Calculated properties

1. BeSiAsP (space group Pmm2, #25), (1 1 2) facet: r2SCAN surface energy 1.1 J/m²
2. MgZn₂Se₂S (space group P3m1, #156), (011̄4) facet: r2SCAN surface energy 0.5 J/m²
3. LiFe₂GaRh₂O₈ (space group P4₃2₁2, #96), temperature: 300, grain: 50: Boltzmann equation in r2SCAN+U (remark: without scattering by spins) mean lattice thermal conductivity at 300 K by the Boltzmann equation in r2SCAN+U 20.24 W/(m K), lattice thermal conductivity in its worst direction at 300 K by the Boltzmann equation in r2SCAN+U 20.10 W/(m K), ratio of the best direction's lattice thermal conductivity to the worst's at 300 K by the Boltzmann equation in r2SCAN+U 1.02, mean lattice thermal conductivity in r2SCAN+U at 300 K in grains of 50 nm 4.5 W/(m K)
4. AlSiP (space group P3m1, #156): r2SCAN+rVV10 lattice thermal conductivity in its best direction at 300 K by the Boltzmann equation in r2SCAN 92.27 W/(m K)
5. SmWO₃N (space group P1̄, #2): r2SCAN density 8.29 g/cm³, energy above competing phases 31 meV/atom
6. WTeSe (space group Pnma), no spin: HSE06+D3 volume 22 Å³ per atom
7. Na₃PrN (space group P4/nmm, #129), spin-orbit: if heavy: r2SCAN phonon-limited resistivity at 300 K along the best direction in r2SCAN, with any correction for spin-orbit coupling 5.67 μΩ cm, ratio of the highest to the lowest resistivity by direction in r2SCAN, with any correction for spin-orbit coupling 62.71, phonon-limited resistivity at 77 K by Ziman's formula in r2SCAN, with any correction for spin-orbit coupling 1.36 μΩ cm, rise of the phonon-limited resistivity with temperature at 300 K in r2SCAN, with any correction for spin-orbit coupling 0.368 % per K, Drude lifetime of the electrons at 300 K 34.6 fs, plasma energy in r2SCAN 4.09 eV
8. Mg2SbN (space group P63/mmc): r2SCAN density 4.59 g/cm³, energy above competing phases 33 meV/atom, cohesive energy 3.35 eV/atom, states at Fermi level 0.10 per eV per atom
9. Ca₂Zr₇O₁₆ (space group Cm, #8): r2SCAN formation energy -3.6 eV per atom
10. InTaF₆ (space group R3̄, #148): HSE06 calculated least direct gap 4.56 eV, calculated band gap with spin-orbit coupling 4.45 eV
11. YBiO4 (space group P2/c), (010) surface: r2SCAN surface energy 1.0 J/m²
12. SiB₄O₈ (space group C2, #5), temperature: 900: r2SCAN lattice thermal conductivity in its best direction at 900 K by the Boltzmann equation in r2SCAN 16.69 W/(m K), mean lattice thermal conductivity with one isotope of each element at 900 K by the Boltzmann equation in r2SCAN 12.90 W/(m K), share of the heat-carrying phonons' scattering that is by four-phonon collisions at 900 K by the Boltzmann equation in r2SCAN 13.9 %, free path beyond which half of the heat is carried at 900 K by the Boltzmann equation in r2SCAN 27.3 nm, lattice thermal conductivity along a at 900 K by the Boltzmann equation in r2SCAN 16.36 W/(m K), lattice thermal conductivity along b at 900 K by the Boltzmann equation in r2SCAN 11.64 W/(m K)
13. In₅SnSb₃Te (space group P1, #1): Meep, on r2SCAN+rVV10 with the gap of HSE06 wire-grid extinction ratio at 193 nm 10.6 dB, wire-grid transmittance at 193 nm 28 %
14. AlGeSe₃ (space group R3̄, #148): rev-vdW-DF2 density 4.78 g/cm³, energy above competing phases 5 meV/atom
15. TlAsSe2 (space group Cc): r2SCAN+rVV10 calculated band gap 0.9 eV
16. CdGa₂SnAs₄ (space group I4̄2m, #121): r2SCAN+rVV10 lattice thermal conductivity along a at 300 K by the Boltzmann equation in r2SCAN 12.26 W/(m K), lattice thermal conductivity along b at 300 K by the Boltzmann equation in r2SCAN 12.26 W/(m K), lattice thermal conductivity along c at 300 K by the Boltzmann equation in r2SCAN 10.79 W/(m K), free path beyond which half of the heat is carried at 300 K by the Boltzmann equation in r2SCAN 201.0 nm, mean lattice thermal conductivity with one isotope of each element at 300 K by the Boltzmann equation in r2SCAN 11.99 W/(m K), share of the heat-carrying phonons' scattering that is by four-phonon collisions at 300 K by the Boltzmann equation in r2SCAN 11.9 %
17. NiSn₃ (space group P6₃/m, #176): Eliashberg theory (on r2SCAN's linear response, with PBEsol's spin-orbit correction) Sommerfeld coefficient γ in r2SCAN, with any correction for spin-orbit coupling 5.31 mJ/(mol K²), superconducting temperature by anisotropic Eliashberg theory in r2SCAN, with any correction for spin-orbit coupling 1.2 K, electron-phonon coupling λ 0.56, superconducting temperature by isotropic Eliashberg theory 1.1 K, London penetration depth without defects in r2SCAN, with any correction for spin-orbit coupling 44 nm, coherence length without defects in r2SCAN, with any correction for spin-orbit coupling 674 nm
18. CaTc(BO₃)₂ (space group R3̄, #148): the spin-polarised Bethe-Salpeter equation (on G0W0's levels from HSE06) energy of the lowest d-d exciton by the Bethe-Salpeter equation 3.45 eV
19. DySF (space group P4/nmm, #129): r2SCAN+rVV10 shear modulus 67 GPa, Young's modulus 171 GPa
20. W₂OsN (space group P6₃/mmc, #194): r2SCAN, from the Fermi surface mean plasma frequency 4.08 eV
21. Sb₂TeS₂ (space group R3m, #160): r2SCAN+rVV10 bulk modulus 37 GPa
22. LiNiPO4 (space group Pnma): r2SCAN+U shear modulus 68 GPa, Young's modulus 170 GPa
23. CaMgS₂ (space group R3̄m, #166), temperature: 300: Boltzmann equation in PET-MAD, on a structure that the potential relaxed and DFT didn't share of the lattice thermal conductivity that is tunnelling between modes at 300 K by the Boltzmann equation in a learned potential 2.41 %, share of the heat-carrying phonons' scattering that is by four-phonon collisions at 300 K by the Boltzmann equation in a learned potential 17.6 %, free path beyond which half of the heat is carried at 300 K by the Boltzmann equation in a learned potential 14.8 nm, lattice thermal conductivity along a at 300 K by the Boltzmann equation in a learned potential 9.28 W/(m K), lattice thermal conductivity along b at 300 K by the Boltzmann equation in a learned potential 9.28 W/(m K), lattice thermal conductivity along c at 300 K by the Boltzmann equation in a learned potential 11.19 W/(m K)
24. CoNi₄Zn₂Si₈ (space group I4/mmm, #139): PBEsol bulk modulus 158 GPa